First-principles data

K2TaNbO6 (Amm2) / SevenNet-0 (machine-learned potential) / ΔHf -2.6 eV atom⁻¹
SnO (Pmn21), +1% uniaxial strain along [001] / PET-OMat-S+D3(BJ) (machine-learned potential) (remark: without LO-TO splitting) / ω_max(Γ) 467 cm-1